First-principles data

When LiAg$_{3}$Hg$_{2}$Si$_{2}$Se$_{8}$ (space group P1) is calculated with r²SCAN (remark: doubtful: it includes the strain energy of another functional's geometry), the Li$_{2}$HgSiSe$_{4}$–Ag$_{2}$HgSiSe$_{4}$ mixing energy (Pmn21 endmembers as reference) is -0.060 meV/atom. We ran r²SCAN on LiAgHgSiSe$_{4}$ (space group Pc) (remark: doubtful: it includes the strain energy of another functional's geometry) and found that its Li$_{2}$HgSiSe$_{4}$–Ag$_{2}$HgSiSe$_{4}$ mixing energy (Pmn21 endmembers as reference) is -1.014 meV/atom.